- Ni8Mg2YSr (R3m): r2SCAN + SOC magnetic anisotropy constant -0.034 MJ/m³, magnetic anisotropy energy -0.0045 meV per magnetic atom
- Al4Co5V (P4/mmm): r2SCAN + SOC magnetic anisotropy constant 0.043 MJ/m³, magnetic anisotropy energy 0.0063 meV per magnetic atom
- ZnNi4Co2 (C2/m): r2SCAN + SOC magnetic anisotropy constant 0.76 MJ/m³, magnetic anisotropy energy 0.060 meV per magnetic atom, magnetic anisotropy field 2.1 T, magnetic hardness parameter 1.09, bound on the energy product 160 kJ/m³
- Pd2Ni3V (Cmmm): r2SCAN + SOC magnetic anisotropy constant 0.011 MJ/m³, magnetic anisotropy energy 0.0049 meV per magnetic atom
- KFeIrO6 (C2): r2SCAN + SOC magnetic anisotropy constant 1.20 MJ/m³, magnetic anisotropy energy 0.50 meV per magnetic atom
- ZnIrNi14 (Amm2): r2SCAN + SOC magnetic anisotropy constant 0.66 MJ/m³, magnetic anisotropy energy 0.049 meV per magnetic atom, magnetic anisotropy field 2.4 T, magnetic hardness parameter 1.34, bound on the energy product 93 kJ/m³
- NiFe8 (I4/mmm): r2SCAN + SOC magnetic anisotropy constant 0.16 MJ/m³, magnetic anisotropy energy 0.012 meV per magnetic atom, magnetic anisotropy field 0.16 T, magnetic hardness parameter 0.18, bound on the energy product 299 kJ/m³
- Pd2PtAg (R3m): r2SCAN + SOC magnetic anisotropy constant -2.55 MJ/m³, magnetic anisotropy energy -0.33 meV per magnetic atom
- CrCs2H5 (P4/mmm): r2SCAN + SOC magnetic anisotropy constant -0.030 MJ/m³, magnetic anisotropy energy -0.031 meV per magnetic atom
- V4GaSn (P4/mmm): r2SCAN + SOC magnetic anisotropy constant -0.26 MJ/m³, magnetic anisotropy energy -0.037 meV per magnetic atom
- MnZnO2 (Pna21): r2SCAN + SOC magnetic anisotropy constant 0.0051 MJ/m³, magnetic anisotropy energy 0.0016 meV per magnetic atom
- MnTi3N (Cmcm): r2SCAN + SOC magnetic anisotropy constant 0.037 MJ/m³, magnetic anisotropy energy 0.016 meV per magnetic atom
- Ti2CrSi2 (P4/mbm): r2SCAN + SOC magnetic anisotropy constant 0.0072 MJ/m³, magnetic anisotropy energy 0.0032 meV per magnetic atom
- Zn3AgMn (Cmcm): r2SCAN + SOC magnetic anisotropy constant 0.15 MJ/m³, magnetic anisotropy energy 0.068 meV per magnetic atom
- GaFe2CrN (C2/m): r2SCAN + SOC magnetic anisotropy constant 0.59 MJ/m³, magnetic anisotropy energy 0.072 meV per magnetic atom
- RhPt6Au (C2/m): r2SCAN + SOC magnetic anisotropy constant 2.75 MJ/m³, magnetic anisotropy energy 2.1 meV per magnetic atom, magnetic anisotropy field 21 T, magnetic hardness parameter 5.77, bound on the energy product 21 kJ/m³
- Pd9Fe2Ta (P4/mmm): r2SCAN + SOC magnetic anisotropy constant 0.087 MJ/m³, magnetic anisotropy energy 0.048 meV per magnetic atom
- ZnPd5 (Cmmm): r2SCAN + SOC magnetic anisotropy constant 0.085 MJ/m³, magnetic anisotropy energy 0.0093 meV per magnetic atom
- Co3Ga2Ge (Cmmm): r2SCAN + SOC magnetic anisotropy constant 0.0070 MJ/m³, magnetic anisotropy energy 0.0010 meV per magnetic atom
- GdLi3As2 (P-3m1): r2SCAN + SOC magnetic anisotropy constant -0.56 MJ/m³, magnetic anisotropy energy -0.37 meV per magnetic atom
- VTe4 (P4/mcc): r2SCAN + SOC magnetic anisotropy constant 0.21 MJ/m³, magnetic anisotropy energy 0.19 meV per magnetic atom
- Co2SrSbN (Cmcm): r2SCAN + SOC magnetic anisotropy constant 0.96 MJ/m³, magnetic anisotropy energy 0.25 meV per magnetic atom
- Co5Si (Cmmm): r2SCAN + SOC magnetic anisotropy constant 0.070 MJ/m³, magnetic anisotropy energy 0.0057 meV per magnetic atom, magnetic anisotropy field 0.12 T, magnetic hardness parameter 0.20, bound on the energy product 130 kJ/m³
- Fe2Co3Ge (P-3m1): r2SCAN + SOC magnetic anisotropy constant -0.020 MJ/m³, magnetic anisotropy energy -0.0017 meV per magnetic atom